Calculated properties

When the aqueous cleavage of the Si-N bond of Si(NHSiH3)(NH2)2-NHSiH3 (a cluster model of silicon nitride) by OH⁻ with N(CH3)4⁺ (3 further explicit waters, etchant at 1 mol/L, its parts already together, associative path) is calculated with PBE0-D3(BJ)/SMD//B3LYP-D4 (remark: this method missed its lab check; in ωB97M-V/SMD it lies below a neighboring minimum, so is no barrier from that side), the Gibbs free energy change from the isolated reactants to transition state 3 (silicon–nitrogen bond scission) at 25 °C is 44.4 kJ mol⁻¹.
We ran PBE0-D3(BJ)/SMD//B3LYP-D4 on the scission of the Si-N bond of SiF$_{3}$-NHSiH$_{3}$ (a Si3N4 model cluster) by OH⁻ in aqueous solution (4 added explicit waters, c(etchant) = 1 mol/L, along the associative path) (remark: this method missed its lab check; in ωB97M-V/SMD it lies below a neighboring minimum, so is no barrier from that side) and found that its Gibbs energy ΔG of transition state 3 (hydrogen transfer step) with respect to infinitely separated reactants at 25 °C is -26.1 kJ mol⁻¹ and its Gibbs free energy of the fourth transition state (Si-N bond cleavage) relative to the separated reactants at 25 °C is -33.7 kJ mol⁻¹.
When the aqueous cleavage of the Si-N bond of Si(OSi(OH)3)(OH)2-NHSiH3 (a cluster model of nitride with silica on it) by OH⁻ with N(CH3)4⁺ (reactants plus 3 explicit H2O, preformed etchant complex conc. 1 M, associative mechanism) is calculated with PBE0-D3(BJ)/SMD//B3LYP-D4 (remark: this method missed its lab check; in ωB97M-V/SMD it lies below a neighboring minimum, so is no barrier from that side), the Gibbs free energy change from the isolated reactants to transition state 3 (silicon–nitrogen bond scission) at 25 °C is -1.6 kJ mol⁻¹.
We ran ωB97M-V/SMD//B3LYP-D4 on the scission of the Si-N bond of Si(NH$_{2}$)$_{2}$F-NHSiH$_{3}$ (a Si3N4 model cluster) by H$_{2}$PO$_{4}$⁻ in aqueous solution (3 added explicit waters, c(etchant) = 1 mol/L, along the associative path) (remark: this method missed its lab check; no saddle was found, so a constrained structure stands in for it) and found that its Gibbs free energy change from the isolated reactants to transition state 3 (silicon–nitrogen bond scission) at 25 °C is 18.5 kJ mol⁻¹.
We ran r2SCAN-D4/SMD//B3LYP-D4 on HF-mediated Si–O bond scission in the SiO$_{2}$ model cluster SiF$_{3}$-OSiH$_{3}$ in water (etchant 1 mol dm⁻³, 1 additional explicit solvent water, associative mechanism) (remark: this method missed its lab check; no saddle was found, so a constrained structure stands in for it) and found that its Gibbs free energy change from the isolated reactants to transition state 3 (silicon–oxygen bond scission) at 25 °C is 31.4 kJ mol⁻¹.
When HBr-mediated Ga–Sb bond scission in the GaSb model cluster GaCl$_{2}$(H$_{2}$O)-SbH$_{2}$ in water (route starting with metal binding of the new group, in 1 M pre-associated etchant with 3 extra explicit solvent waters) is calculated with LC-ωPBE-D3(BJ)/SMD//B3LYP-D4 (remark: this method missed its lab check; in ωB97M-V/SMD it lies below a neighboring minimum, so is no barrier from that side; the vibrations don't confirm a saddle; includes the metal's uptake of water; the metal may hold too few waters), the Gibbs free energy change from the isolated reactants to transition state 3 (gallium–antimony bond scission) at 25 °C is 34.5 kJ mol⁻¹.
When HF-mediated Si–N bond scission in the SiBN model cluster SiF$_{3}$-NHBH$_{2}$ in water (3 added explicit waters, c(etchant) = 1 mol/L, along the associative path) is calculated with r2SCAN-D4/SMD//B3LYP-D4 (remark: this method missed its lab check; in ωB97M-V/SMD it lies below a neighboring minimum, so is no barrier from that side), the Gibbs free energy change from the isolated reactants to transition state 3 (silicon–nitrogen bond scission) at 25 °C is 17.5 kJ mol⁻¹.
We ran ωB97M-V/C-PCM//B3LYP-D4 on the wet-etch scission of the Si-N bond in the silicon oxynitride cluster Si(OSiH$_{3}$)$_{2}$(NH$_{2}$)-NHSiH$_{3}$ by 2 × HF (reactants plus 3 explicit H2O, preformed etchant complex conc. 1 M, associative mechanism) (remark: this method missed its lab check; in ωB97M-V/SMD it lies below a neighboring minimum, so is no barrier from that side) and found that its free energy of the Si–F bond-forming transition state TS3 relative to the isolated reactants at 25 °C is -4.8 kJ mol⁻¹ and its Gibbs free energy of the fourth transition state (Si-N bond cleavage) relative to the separated reactants at 25 °C is -51.2 kJ mol⁻¹.
We ran PBE0-D3(BJ)/SMD//B3LYP-D4 on Si–Si bond rupture in aqueous medium with F⁻ as the etching species (silicon represented by the cluster Si(SiH$_{3}$)(OH)$_{2}$–SiH$_{3}$) (4 added explicit waters, c(etchant) = 1 mol/L, along the associative path) (remark: this method missed its lab check; in ωB97M-V/SMD it lies below a neighboring minimum, so is no barrier from that side) and found that its Gibbs energy ΔG of transition state 3 (hydrogen transfer step) with respect to infinitely separated reactants at 25 °C is 18.6 kJ mol⁻¹.
When the wet-etch step in which HF and H$_{3}$O⁺ in water jointly break the Si-N bond of the SiBN cluster model SiF$_{3}$-NHBH$_{2}$ (reactants plus 3 explicit H2O, preformed etchant complex conc. 1 M, associative mechanism) is calculated with DLPNO-CCSD(T)/CBS//B3LYP-D4 plus ωB97M-V/SMD solvation (remark: this method missed its lab check; in ωB97M-V/SMD it lies below a neighboring minimum, so is no barrier from that side), the Gibbs free energy change from the isolated reactants to transition state 3 (silicon–nitrogen bond scission) at 25 °C is 9.7 kJ mol⁻¹.
We ran r2SCAN-D4/SMD//B3LYP-D4 on the aqueous cleavage of the Si-P bond of SiH2(OH)-PH2 (a cluster model of phosphorus-doped silicon) by HF with H3O⁺ (reactants plus 3 explicit H2O, preformed etchant complex conc. 1 M, associative mechanism) (remark: this method missed its lab check; no saddle was found, so a constrained structure stands in for it; in ωB97M-V/SMD it lies below a neighboring minimum, so is no barrier from that side) and found that its free energy of the Si–O bond-forming transition state TS3 relative to the isolated reactants at 25 °C is 11.7 kJ mol⁻¹.
We ran PBE0-D3(BJ)/SMD//B3LYP-D4 on Si-O bond breaking by HF$_{2}$⁻(aq) in SiO$_{2}$ modeled as a Si(OH)$_{2}$F-OSiH$_{3}$ cluster (2 added explicit waters, c(etchant) = 1 mol/L, along the associative path) (remark: this method missed its lab check; no saddle was found, so a constrained structure stands in for it) and found that its Gibbs free energy change from the isolated reactants to transition state 3 (silicon–oxygen bond scission) at 25 °C is 33.7 kJ mol⁻¹.
When H$_{3}$PO$_{4}$-mediated Ga–P bond scission in the GaP model cluster Ga(OH)$_{2}$(H$_{2}$O)-PH$_{2}$ in water (no additional explicit waters, 1 M etchant, path with the incoming group binding the metal first) is calculated with ωB97M-V/C-PCM//B3LYP-D4 (remark: this method missed its lab check; no saddle was found, so a constrained structure stands in for it; in ωB97M-V/SMD it lies below a neighboring minimum, so is no barrier from that side; includes the metal's uptake of water; the metal may hold too few waters), the Gibbs free energy change from the isolated reactants to transition state 3 (gallium–phosphorus bond scission) at 25 °C is -23.1 kJ mol⁻¹.